r²SCAN on HSE06 geometries predicts that the (Fe_{Ga} + S_{N}) complex in GaN (charge 0, spin 2, about Cs symmetry, nucleus: Ga with 4 N at 1.92 to 1.97 Å, 2.88 Å from the atom with the most spin, mean of 2 alike) has a ⁶⁹Ga quadrupolar coupling constant C_Q of 4.74 MHz and a Voronoi atomic spin population ρ of 0.004 electrons.